Calculated properties

γ′-trinickel aluminide
functional: RPBE//rev-vdW-DF2
remark: not checked against measurements
ΔG_f(200 °C), harmonic approximation: -0.411 eV per atom
ΔG_f(300 °C), harmonic approximation: -0.410 eV per atom
ΔG_f(400 °C), harmonic approximation: -0.409 eV per atom

niobium pentaiodide (P-1, #2)
functional: rev-vdW-DF2
remark: not checked against measurements; has imaginary modes
ΔG_f(200 °C) from Nb(s) and I2(g, 1 bar), harmonic approximation: -0.447 eV per atom
ΔG_f(300 °C) from Nb(s) and I2(g, 1 bar), harmonic approximation: -0.384 eV per atom
ΔG_f(400 °C) from Nb(s) and I2(g, 1 bar), harmonic approximation: -0.323 eV per atom

L12 NbZn3 (Pm-3m, #221)
functional: r2SCAN+rVV10//rev-vdW-DF2
remark: not checked against measurements
ΔG_f(200 °C), harmonic approximation: -0.168 eV per atom
ΔG_f(300 °C), harmonic approximation: -0.160 eV per atom
ΔG_f(400 °C), harmonic approximation: -0.151 eV per atom

cubic dititanium carbide
functional: r2SCAN+rVV10//rev-vdW-DF2
remark: not checked against measurements
ΔG_f(200 °C), harmonic approximation: -0.761 eV per atom
ΔG_f(300 °C), harmonic approximation: -0.756 eV per atom
ΔG_f(400 °C), harmonic approximation: -0.751 eV per atom

Zr2Al3 (Fdd2)
functional: optB88-vdW//rev-vdW-DF2
remark: not checked against measurements
ΔG_f(200 °C), harmonic approximation: -0.497 eV per atom
ΔG_f(300 °C), harmonic approximation: -0.491 eV per atom
ΔG_f(400 °C), harmonic approximation: -0.485 eV per atom

alpha-divanadium carbide
functional: r2SCAN+rVV10//rev-vdW-DF2
remark: not checked against measurements
ΔG_f(200 °C), harmonic approximation: -0.560 eV per atom
ΔG_f(300 °C), harmonic approximation: -0.555 eV per atom
ΔG_f(400 °C), harmonic approximation: -0.549 eV per atom

orthorhombic tungsten hexafluoride
functional: optB88-vdW//rev-vdW-DF2
remark: not checked against measurements; has imaginary modes
ΔG_f(200 °C) from W(s) and F2(g, 1 bar), harmonic approximation: -2.524 eV per atom
ΔG_f(300 °C) from W(s) and F2(g, 1 bar), harmonic approximation: -2.462 eV per atom
ΔG_f(400 °C) from W(s) and F2(g, 1 bar), harmonic approximation: -2.402 eV per atom

tungsten tetraboride (P6_3/mmc, #194)
functional: r2SCAN+rVV10//rev-vdW-DF2
remark: not checked against measurements
ΔG_f(200 °C), harmonic approximation: -0.253 eV per atom
ΔG_f(300 °C), harmonic approximation: -0.253 eV per atom
ΔG_f(400 °C), harmonic approximation: -0.253 eV per atom

gamma-brass (Cu5Zn8)
functional: RPBE//rev-vdW-DF2
remark: not checked against measurements
ΔG_f(200 °C), harmonic approximation: -0.093 eV per atom
ΔG_f(300 °C), harmonic approximation: -0.092 eV per atom
ΔG_f(400 °C), harmonic approximation: -0.090 eV per atom

W2N (R-3m)
functional: optB88-vdW//rev-vdW-DF2
remark: not checked against measurements
ΔG_f(200 °C) from W(s) and N2(g, 1 bar), harmonic approximation: -0.134 eV per atom
ΔG_f(300 °C) from W(s) and N2(g, 1 bar), harmonic approximation: -0.105 eV per atom
ΔG_f(400 °C) from W(s) and N2(g, 1 bar), harmonic approximation: -0.077 eV per atom

PTi3 (P4_2/n, #86)
functional: r2SCAN+rVV10//rev-vdW-DF2
remark: not checked against measurements
ΔG_f(200 °C) in the harmonic approximation, relative to solid Ti and black P: -0.933 eV per atom
ΔG_f(300 °C) in the harmonic approximation, relative to solid Ti and black P: -0.928 eV per atom
ΔG_f(400 °C) in the harmonic approximation, relative to solid Ti and black P: -0.923 eV per atom

niobium triiodide (P6_3/mcm, #193)
functional: rev-vdW-DF2
remark: not checked against measurements; has imaginary modes; open d shells are described poorly without a U
ΔG_f(200 °C) from Nb(s) and I2(g, 1 bar), harmonic approximation: -0.441 eV per atom
ΔG_f(300 °C) from Nb(s) and I2(g, 1 bar), harmonic approximation: -0.383 eV per atom
ΔG_f(400 °C) from Nb(s) and I2(g, 1 bar), harmonic approximation: -0.326 eV per atom

P3V5 (P6_3/mcm, #193)
functional: r2SCAN+rVV10//rev-vdW-DF2
remark: not checked against measurements
ΔG_f(200 °C) in the harmonic approximation, relative to solid V and black P: -0.842 eV per atom
ΔG_f(300 °C) in the harmonic approximation, relative to solid V and black P: -0.836 eV per atom
ΔG_f(400 °C) in the harmonic approximation, relative to solid V and black P: -0.829 eV per atom

AlCu4 (P2_13, #198)
functional: rev-vdW-DF2
remark: not checked against measurements
ΔG_f(200 °C), harmonic approximation: -0.119 eV per atom
ΔG_f(300 °C), harmonic approximation: -0.120 eV per atom
ΔG_f(400 °C), harmonic approximation: -0.121 eV per atom

titanium trifluoride (Pm-3m, #221)
functional: RPBE//rev-vdW-DF2
remark: not checked against measurements; open d shells are described poorly without a U
ΔG_f(200 °C) from Ti(s) and F2(g, 1 bar), harmonic approximation: -2.943 eV per atom
ΔG_f(300 °C) from Ti(s) and F2(g, 1 bar), harmonic approximation: -2.883 eV per atom
ΔG_f(400 °C) from Ti(s) and F2(g, 1 bar), harmonic approximation: -2.824 eV per atom

orthorhombic ruthenium diboride
functional: rev-vdW-DF2
remark: not checked against measurements; has imaginary modes
ΔG_f(200 °C), harmonic approximation: -0.293 eV per atom
ΔG_f(300 °C), harmonic approximation: -0.294 eV per atom
ΔG_f(400 °C), harmonic approximation: -0.296 eV per atom

MnP-type iridium monosilicide (Pnma, #62)
functional: RPBE//rev-vdW-DF2
remark: not checked against measurements; has imaginary modes
ΔG_f(200 °C), harmonic approximation: -0.676 eV per atom
ΔG_f(300 °C), harmonic approximation: -0.678 eV per atom
ΔG_f(400 °C), harmonic approximation: -0.680 eV per atom

Al23V4 (P6_3/mmc, #194)
functional: RPBE//rev-vdW-DF2
remark: not checked against measurements
ΔG_f(200 °C), harmonic approximation: -0.146 eV per atom
ΔG_f(300 °C), harmonic approximation: -0.142 eV per atom
ΔG_f(400 °C), harmonic approximation: -0.138 eV per atom

cementite-type tricobalt carbide
functional: r2SCAN+rVV10//rev-vdW-DF2
remark: not checked against measurements
ΔG_f(200 °C), harmonic approximation: 0.168 eV per atom
ΔG_f(300 °C), harmonic approximation: 0.166 eV per atom
ΔG_f(400 °C), harmonic approximation: 0.163 eV per atom

Al22Mo5 (Fdd2, #43)
functional: optB88-vdW//rev-vdW-DF2
remark: not checked against measurements
ΔG_f(200 °C), harmonic approximation: -0.230 eV per atom
ΔG_f(300 °C), harmonic approximation: -0.225 eV per atom
ΔG_f(400 °C), harmonic approximation: -0.220 eV per atom

tantalum pentoxide (C2/m, #12)
functional: optB88-vdW//rev-vdW-DF2
remark: not checked against measurements; has imaginary modes
ΔG_f(200 °C) from Ta(s) and O2(g, 1 bar), harmonic approximation: -2.748 eV per atom
ΔG_f(300 °C) from Ta(s) and O2(g, 1 bar), harmonic approximation: -2.684 eV per atom
ΔG_f(400 °C) from Ta(s) and O2(g, 1 bar), harmonic approximation: -2.621 eV per atom

Cu3N (Pm-3m)
functional: r2SCAN+rVV10//rev-vdW-DF2
remark: not checked against measurements
ΔG_f(200 °C) from Cu(s) and N2(g, 1 bar), harmonic approximation: 0.327 eV per atom
ΔG_f(300 °C) from Cu(s) and N2(g, 1 bar), harmonic approximation: 0.345 eV per atom
ΔG_f(400 °C) from Cu(s) and N2(g, 1 bar), harmonic approximation: 0.362 eV per atom

skutterudite nickel triphosphide
functional: rev-vdW-DF2
remark: not checked against measurements
ΔG_f(200 °C) in the harmonic approximation, relative to solid Ni and black P: -0.312 eV per atom
ΔG_f(300 °C) in the harmonic approximation, relative to solid Ni and black P: -0.309 eV per atom
ΔG_f(400 °C) in the harmonic approximation, relative to solid Ni and black P: -0.306 eV per atom

tetragonal rutile vanadium dioxide
functional: RPBE//rev-vdW-DF2
remark: not checked against measurements; has imaginary modes; open d shells are described poorly without a U
ΔG_f(200 °C) from V(s) and O2(g, 1 bar), harmonic approximation: -1.871 eV per atom
ΔG_f(300 °C) from V(s) and O2(g, 1 bar), harmonic approximation: -1.814 eV per atom
ΔG_f(400 °C) from V(s) and O2(g, 1 bar), harmonic approximation: -1.757 eV per atom

IrF4 (Fdd2)
functional: optB88-vdW//rev-vdW-DF2
remark: not checked against measurements; open d shells are described poorly without a U
ΔG_f(200 °C) from Ir(s) and F2(g, 1 bar), harmonic approximation: -1.192 eV per atom
ΔG_f(300 °C) from Ir(s) and F2(g, 1 bar), harmonic approximation: -1.128 eV per atom
ΔG_f(400 °C) from Ir(s) and F2(g, 1 bar), harmonic approximation: -1.065 eV per atom

Si4Ti5 (P4_12_12, #92)
functional: rev-vdW-DF2
remark: not checked against measurements
ΔG_f(200 °C), harmonic approximation: -0.766 eV per atom
ΔG_f(300 °C), harmonic approximation: -0.761 eV per atom
ΔG_f(400 °C), harmonic approximation: -0.757 eV per atom

Al3Zr4 (P6/mmm, #191)
functional: optB88-vdW//rev-vdW-DF2
remark: not checked against measurements
ΔG_f(200 °C), harmonic approximation: -0.437 eV per atom
ΔG_f(300 °C), harmonic approximation: -0.431 eV per atom
ΔG_f(400 °C), harmonic approximation: -0.425 eV per atom

iridium hexafluoride (Pnma, #62)
functional: RPBE//rev-vdW-DF2
remark: not checked against measurements; open d shells are described poorly without a U
ΔG_f(200 °C) from Ir(s) and F2(g, 1 bar), harmonic approximation: -1.101 eV per atom
ΔG_f(300 °C) from Ir(s) and F2(g, 1 bar), harmonic approximation: -1.038 eV per atom
ΔG_f(400 °C) from Ir(s) and F2(g, 1 bar), harmonic approximation: -0.976 eV per atom

rock-salt palladium hydride
functional: r2SCAN+rVV10//rev-vdW-DF2
remark: not checked against measurements; counts from a falsely ferromagnetic state of an element; has imaginary modes
ΔG_f(200 °C) from Pd(s) and H2(g, 1 bar), harmonic approximation: -0.064 eV per atom
ΔG_f(300 °C) from Pd(s) and H2(g, 1 bar), harmonic approximation: -0.054 eV per atom
ΔG_f(400 °C) from Pd(s) and H2(g, 1 bar), harmonic approximation: -0.044 eV per atom

P3Ti4 (I-43d, #220)
functional: rev-vdW-DF2
remark: not checked against measurements
ΔG_f(200 °C) in the harmonic approximation, relative to solid Ti and black P: -1.185 eV per atom
ΔG_f(300 °C) in the harmonic approximation, relative to solid Ti and black P: -1.180 eV per atom
ΔG_f(400 °C) in the harmonic approximation, relative to solid Ti and black P: -1.175 eV per atom

WCl3 (R-3)
functional: rev-vdW-DF2
remark: not checked against measurements; has imaginary modes; open d shells are described poorly without a U
ΔG_f(200 °C) from W(s) and Cl2(g, 1 bar), harmonic approximation: -0.651 eV per atom
ΔG_f(300 °C) from W(s) and Cl2(g, 1 bar), harmonic approximation: -0.593 eV per atom
ΔG_f(400 °C) from W(s) and Cl2(g, 1 bar), harmonic approximation: -0.536 eV per atom

D023 hafnium trialuminide
functional: rev-vdW-DF2
remark: not checked against measurements
ΔG_f(200 °C), harmonic approximation: -0.376 eV per atom
ΔG_f(300 °C), harmonic approximation: -0.370 eV per atom
ΔG_f(400 °C), harmonic approximation: -0.364 eV per atom